Calculated properties

Calculations on Ga$_{5}$Al$_{3}$Se$_{8}$ (P3m1) ((0001) plane strained biaxially by +1%) with PBEsol+D3(BJ) (remark: doubtful) yield a CBM effective mass of 0.50 m₀. With vdW-DF-cx, we obtain for Sc$_{2}$Ge$_{2}$Se$_{5}$ (P$\bar{3}$m1) a CBM effective mass of 0.26 m₀. With r2SCAN, we obtain for ScAlO$_{3}$ (C2/c) (external pressure of 8 GPa) (remark: doubtful) a CBM effective mass of 2.44 m₀. Calculations on NaBiO2 (C2/c) (-0.75% uniaxial strain along [001]) with PBE yield a CBM effective mass of 0.42 m₀.